Calculated properties

Within r2SCAN, CaLaNiCu (Amm2) is found to have an average volume per atom of 23 Å³/atom.